trigonal Be₃SiB₂ (P3₁) / r2SCAN / D_calc 2.48 g/cm³ / atomisation energy per atom 4.78 eV per atom
tetragonal stannous fluoride / r2SCAN+rVV10 / D_calc 4.99 g/cm³ / atomisation energy per atom 4.18 eV per atom; vs lab value: SnF2 (C2/c): density 4.85 g/cm³ (293 K), cohesive energy 3.81 eV per atom (heats of formation)
monoclinic Cu₂TiO₄ (C2/c) / r2SCAN / D_calc 5.11 g/cm³ / energy above the convex hull of competing phases 51 meV/atom / atomisation energy per atom 5.22 eV per atom
trigonal Be₃Bi₂P₄ (P3̄m1) / r2SCAN+rVV10 / D_calc 6.04 g/cm³ / energy above the convex hull of competing phases 334 meV/atom / atomisation energy per atom 3.40 eV per atom / N(EF) 0.27 per eV per atom
C14 Laves phase TaFe₂ / r2SCAN / D_calc 12.00 g/cm³ / atomisation energy per atom 5.85 eV per atom / N(EF) 0.842 per eV per atom
BaZnPtTe3 (P21/m) / r2SCAN / D_calc 7.41 g/cm³ / energy above the convex hull of competing phases 261 meV/atom / atomisation energy per atom 3.45 eV per atom
monoclinic In₂WO₆ (C2/c), non-spin-polarized / r2SCAN / D_calc 7.59 g/cm³ / atomisation energy per atom 5.35 eV per atom
monoclinic SnGe₂Sb (C2/m) / r2SCAN+rVV10 / D_calc 6.22 g/cm³ / energy above the convex hull of competing phases 41 meV/atom / atomisation energy per atom 3.56 eV per atom / N(EF) 0.24 per eV per atom
orthorhombic Tl₂Cd₃Te₄ (Ibam) / r2SCAN+rVV10 / D_calc 6.93 g/cm³ / energy above the convex hull of competing phases 60 meV/atom / atomisation energy per atom 2.48 eV per atom
SrInSbO5 (P212121), no spin / r2SCAN / D_calc 6.39 g/cm³ / atomisation energy per atom 4.76 eV per atom
SrNb2O5 (P2/m), no spin / r2SCAN / D_calc 5.54 g/cm³ / atomisation energy per atom 6.61 eV per atom / N(EF) 0.137 per eV per atom
trigonal Au₂RuMoO₆ (P3) / r2SCAN / D_calc 8.54 g/cm³ / energy above the convex hull of competing phases 57 meV/atom / atomisation energy per atom 4.73 eV per atom / N(EF) 0.21 per eV per atom
orthorhombic SrGa₂Sn₃ (Pnma) / r2SCAN / D_calc 5.75 g/cm³ / energy above the convex hull of competing phases 33 meV/atom / atomisation energy per atom 3.19 eV per atom / N(EF) 0.02 per eV per atom
cubic AlTa₃N₆ (Ia3̄) / r2SCAN / D_calc 9.77 g/cm³ / energy above the convex hull of competing phases 89 meV/atom / atomisation energy per atom 6.88 eV per atom
monoclinic PtSb₂S₄ (P2₁/c) / r2SCAN+rVV10 / D_calc 5.29 g/cm³ / energy above the convex hull of competing phases 198 meV/atom / atomisation energy per atom 3.61 eV per atom
orthorhombic ScIrB₂ (Pnma), non-spin-polarized / r2SCAN / D_calc 9.52 g/cm³ / atomisation energy per atom 6.59 eV per atom / N(EF) 0.126 per eV per atom
monoclinic Bi₃S₅ (C2/m) / r2SCAN+rVV10 / D_calc 6.33 g/cm³ / energy above the convex hull of competing phases 87 meV/atom / atomisation energy per atom 3.22 eV per atom / N(EF) 0.04 per eV per atom
monoclinic SrPrTc₂O₅N (C2) / r2SCAN / D_calc 6.95 g/cm³
orthorhombic NbMnP (Pnma) / PBEsol / D_calc 7.76 g/cm³ / N(EF) 0.72 per eV per atom
monoclinic Bi₄As₂S₃ (C2/m) / r2SCAN+rVV10 / D_calc 7.34 g/cm³ / energy above the convex hull of competing phases 40 meV/atom / atomisation energy per atom 3.07 eV per atom
monoclinic Cu₂Au₄O₃ (C2) / r2SCAN / D_calc 13.43 g/cm³ / energy above the convex hull of competing phases 44 meV/atom / atomisation energy per atom 3.68 eV per atom / N(EF) 0.28 per eV per atom
triclinic Co₂Hf₂NbN₅ (P1) / r2SCAN / D_calc 9.75 g/cm³ / energy above the convex hull of competing phases 71 meV/atom / atomisation energy per atom 6.35 eV per atom
monoclinic Mn₂Sc₂Se₅ (C2/m) / r2SCAN+rVV10 / D_calc 4.96 g/cm³ / energy above the convex hull of competing phases 38 meV/atom / atomisation energy per atom 4.68 eV per atom
orthorhombic Zr₂Zn₂In (Cmmm), non-spin-polarized / r2SCAN / D_calc 7.53 g/cm³ / atomisation energy per atom 3.76 eV per atom / N(EF) 0.447 per eV per atom